DFT results

According to r²SCAN, the Ir5Rh4(001) surface [Immm, no. 71] (film thickness 17.1 Å) has an electronic DOS in a window of about ±0.2 eV centered on the Fermi energy of 1.090 states/eV per atom. According to HSE, the SrZn2GeSi(100) surface [I4mm, no. 107] (film thickness 8.7 Å) (remark: doubtful) has an electronic DOS in a window of about ±0.2 eV centered on the Fermi energy of 0.239 states/eV per atom. At the HSE level, the (11-20) surface of AuSb [R-3m] (6.1 Å film) shows an electronic DOS in a window of about ±0.2 eV centered on the Fermi energy of 0.450 states/eV per atom. At the HSE12 level, the Be6NiZn(11-20) surface [R-3m, no. 166] (film thickness 5.5 Å) shows an electronic DOS in a window of about ±0.2 eV centered on the Fermi energy of 0.259 states/eV per atom. At the HSE03 level, Th2Pd2In [P4/mbm, no. 127] shows an electronic DOS in a window of about ±0.2 eV centered on the Fermi energy of 0.642 states/eV per atom. At the r2SCAN+SOC level, the La4Bi2AsN2(010) surface [C2/m, no. 12] (film thickness 4.2 Å) shows an electronic DOS in a window of about ±0.2 eV centered on the Fermi energy of 0.530 states/eV per atom. According to LDA, the Ag5Se2S(100) surface [Imm2, no. 44] (film thickness 6.6 Å) has an electronic DOS in a window of about ±0.2 eV centered on the Fermi energy of 0.428 states/eV per atom. According to HISS, the (111) surface of L12 MnPd3 [Pm-3m] (4.4 Å film) (remark: doubtful) has an electronic DOS in a window of about ±0.2 eV centered on the Fermi energy of 0.323 states/eV per atom and a DOS spin polarization near EF of -62.71 %. According to r2SCAN+rVV10+SOC, the Ta10Ge7(11-20) surface [P-31m, no. 162] (film thickness 7.7 Å) has an electronic DOS in a window of about ±0.2 eV centered on the Fermi energy of 0.477 states/eV per atom. At the GGA-PBEsol level, a (110) film of Ba2SrZn (about 8 Å thick) shows an electronic DOS in a window of about ±0.2 eV centered on the Fermi energy of 1.325 states/eV per atom. According to HSE, Sc4PtIn3 [P4/mmm] has an electronic DOS in a window of about ±0.2 eV centered on the Fermi energy of 0.516 states/eV per atom. According to GGA-PBEsol, a (010) film of LaYIrGa (about 10 Å thick (on the ordered crystal's own axes), with Sn for the outermost Ga) has an electronic DOS in a window of about ±0.2 eV centered on the Fermi energy of 0.810 states/eV per atom. At the r²SCAN level, a slab model of the (100) surface of CaFeC (~12 Å thick, indexed on the ordered crystal's axes) shows an electronic DOS in a window of about ±0.2 eV centered on the Fermi energy of 0.515 states/eV per atom. At the r²SCAN level, MgYbGa4 [P-6m2] (remark: doubtful) shows an electronic DOS in a window of about ±0.2 eV centered on the Fermi energy of 0.264 states/eV per atom. According to r²SCAN, the (0001) surface of VCo3 [R-3m] (19.9 Å film) (remark: doubtful) has an electronic DOS in a window of about ±0.2 eV centered on the Fermi energy of 0.680 states/eV per atom, a DOS spin polarization near EF of -73.07 % and a maximum spin magnetic moment on a single atom of 1.762 Bohr magnetons. At the r²SCAN level, the Nb2W3Mo6(100) surface [C2/m, no. 12] (film thickness 14.2 Å) shows an electronic DOS in a window of about ±0.2 eV centered on the Fermi energy of 0.595 states/eV per atom.